formula	space group	case	method	typical S–S nearest-neighbor distance [Å]	typical interatomic distance from sulfur to the closest aluminum atom [Å]	typical interatomic distance from sulfur to the closest ruthenium atom [Å]	typical Al–Al nearest-neighbor distance [Å]	typical interatomic distance from aluminum to the closest ruthenium atom [Å]	typical Ru–Ru nearest-neighbor distance [Å]
RuAl	Pm-3m	randomly placed S atoms on Al sites, 11.8 per 100 lattice sites, or 24% of the Al sites	DFT (PBEsol)	3.21	2.84	2.32	2.87	2.51	2.86